{"formula": "B5N3P2", "sg": "Imm2", "case": "neutral B vacancy (next to 3 N), 70-atom cell", "xc": "DFT-PBEsol", "remark": "doubtful: the cell isn't fully relaxed", "cell spin magnetic moment [μ_B]": 1, "maximum local spin moment [μ_B]": 0.188}
{"formula": "strontium cobalt copper phosphide Sr2CoCuP2", "sg": "P-6m2, hexagonal", "case": "neutral Sr vacancy, calculated in a cell of 24 atoms", "xc": "r²SCAN+rVV10", "remark": "doubtful", "cell spin magnetic moment [μ_B]": 6.999}
{"formula": "SrSc2O4", "sg": "Fd-3m", "case": "neutral Sc vacancy, 56-atom cell", "xc": "r²SCANh", "remark": "doubtful", "cell spin magnetic moment [μ_B]": 3}
{"formula": "Li8N2Te", "sg": "I41md, tetragonal", "case": "Br substituting for Te, sublattice concentration 1/4", "xc": "DFT (LDA)", "remark": "doubtful", "cell spin magnetic moment [μ_B]": 0.000, "maximum local spin moment [μ_B]": 0.000}